Ga4AlAs3Sb2 (Imm2, #44) (at 1 GPa) was studied in MACE-MPA-0 (machine-learned potential), where its volume equals 25.5 Å³/atom. In2Ga2AlSb5 (C222_1, #20) was studied in PBEsol (remark: doubtful: it relaxed to a cell whose proportions differ from the given one's by over 8%), where its energy relative to the I-4m2 order equals -1.533 meV/atom. Cu2TiSe2Te (Imm2, #44) was studied in PBEsol, where its computed band gap equals 0.29 eV. Within HSE06, LiAgAl2Sn2Se8 (Imm2) (+1.5% uniaxial strain along [001], other dimensions held) is found to have a computed smallest direct gap of 0.867 eV and a median energy of the optical transitions of 5.280 eV. Within LAK, Pt2AgNiSi4 (Pm) is found to have a density of states within about 0.2 eV of the Fermi level of 0.304 states/eV per atom. Within sX-LDA, HfZrMoTiO8 (P222, #16) (-0.8% uniaxial strain along [010]) is found to have a net magnetic moment of 0.17 μB/atom. MgAu2Ga (Fm-3m, #225) (+2.4% biaxial strain in the (001) plane, other dimensions held) was studied in PET-MAD-S 1.6 (machine-learned potential), where its energy relative to the unstrained cell equals 9.614 meV/atom and its mean in-plane stress, positive in tension equals 3.505 GPa. Within SCAN+rVV10, NbAlRu (Pmma, #51) is found to have a volume of 15.3 Å³/atom. C28H12F4N4O2S2 (P-1, #2) (at 4 GPa) was studied in SCAN0, where its computed band gap equals 1.53 eV. Ag2CdZn3Ga2S8 (P1, #1) (at 2 GPa) was studied in revPBE0, where its computed band gap equals 3.55 eV. strontium digallide (P6/mmm, #191) was studied in r²SCAN, where its lattice constant a equals 4.307 Å, its lattice constant c equals 4.790 Å, its density equals 4.899 g/cm³, its mean distance to the nearest neighbour equals 2.809 Å, its shortest distance from Sr to its first shell of neighbours equals 3.452 Å and its longest distance from Sr to its first shell of neighbours equals 3.452 Å. As measured, it has a = 4.344, c = 4.732 Å (AlB2 type). Li2SiSeO6 (R3, #146) (on the lattice of Li2SiTeO6) was studied in mBEEF, where its hole mass (harmonic mean over directions) equals 3.087 m_e. Within r²SCAN, YCuSi (P4/nmm, #129) (at 1.5 GPa) is found to have a change in volume of -1.451 %. Within HSE06, TaNbSbO7F (Amm2, #38) is found to have a computed band gap of 3.14 eV. Within rev-vdW-DF2, Al6Te2Se3S (P3m1) is found to have a volume of 26.5 Å³/atom. Within M05, BeMg3S2Se2 (R3m, #160) (-0.75% biaxial strain in the (10-10) plane) is found to have a computed smallest direct gap of 4.878 eV.